{"formula": "Cu at the fcc Rh Σ5 (210)[001] symmetric tilt GB", "case": "0.81 nm² per solute atom", "xc": "GGA-PBEsol", "remark": "the same calculation in r2SCAN missed its lab check", "lowest segregation energy, referenced to a substitutional site in bulk Rh (negative values favour segregation) [eV]": -0.27}